Simulation summary

Crystal	Space group	Method	Remark	Formation enthalpy [eV per atom]
RbLiTeBr4Cl2	C2	PBEsol	-	-1.2
NbRu2Ag	P4/mmm	RPA@r²SCAN	-	0.1
Li6AsBi	P-6m2	LDA	-	-0.6
TiBi2	Pnma	PET-OMat-S (machine-learned potential)	-	0.0
MnTiF6	R-3	r2SCAN	-	-3.4
Zr3S2Se2Te2	P3m1	HSE06+D3(BJ)	doubtful: it includes the strain energy of another functional's geometry	-1.3
V2MoSe6	P-1	BEEF-vdW	doubtful: it includes the strain energy of another functional's geometry	-0.6
CuNbN2	R-3m	PBEsol	-	-0.5
TaNbSe5	Pm	r2SCAN	-	-0.5
HfZrSn2O8	P422	PBEsol	-	-2.6
InGa3N3Sb	P3m1	PET-MAD-S 1.6 (machine-learned potential)	-	-0.2
Fe6Cu3PdRu2	P4/mmm	PBEsol	-	0.1
TiW2AlC2	P63/mmc	PBEsol	-	-0.5
CuIn5S4Se4	P-42m	OFR2	-	-0.6
Ir6SnGe	P42/mcm	r2SCAN	-	0.0
Cd3Zn2Se3Te2	R3m	HSE06	doubtful: it includes the strain energy of another functional's geometry	-0.4